DFT results

Compound & Symmetry & System & Functional & Average distance from each atom to its closest neighbor [angstrom] & Mean Pt-site bond distance (CN = 14) [angstrom] \\
\hline
ordered PdPtGe$_{0.5}$Si$_{0.5}$ & P-6m2 & fixed Pd$_2$Ni$_2$GeSi cell & GGA-PBEsol & 2.450 & 2.702 \\